According to DD-PBE0 on HSE06 geometries, N on O's site next to Ti on In's site in bixbyite In2O3 (Ia-3) (charge +3, spin 1/2, on the In site with 6 O at a mean 2.19 Å, about C1 symmetry, nucleus: In with 5 O at 2.11 to 2.18 Å, 2.63 Å from the atom with the most spin) (remark: the isotropic part lacks core polarization) has an isotropic part of the ¹¹⁵In hyperfine interaction of -39.0 MHz and a b(¹¹⁵In) (A∥ = a + 2b) of 7.00 MHz.